First-principles data

With DFT (r2SCAN), we obtain for Na2GaAlC2 (space group P-4m2, #115) (along: 0 0 1) a peak tensile stress σ_max of the ideal crystal of 3.9 GPa and an ε at σ_max in tension of 8 %.